Simulation summary

gaseous HfF3(NH2) (name: amidotrifluorohafnium) was studied in binary-encounter-Bethe (BEB) theory on G0W0 levels//ωB97X-D3(BJ) (remark: not checked against measurements), where its total electron-impact ionization cross section at 100 eV equals 9.92 Å², its total electron-impact ionization cross section at 200 eV equals 8.78 Å², its total electron-impact ionization cross section at 500 eV equals 5.64 Å² and its total electron-impact ionization cross section at 1000 eV equals 3.55 Å².
Within DFT-r2SCAN, technetium at the zirconium position (Tc_Zr) in monoclinic zirconia (net spin 2 μB at charge -1 and 1 μB at charge -2) (remark: the spin is unsure; this method missed its lab check) is found to have a (−1/−2) charge transition level above the VBM of 3.98 eV and a (−1/−2) charge transition level below the CBM of 0.18 eV.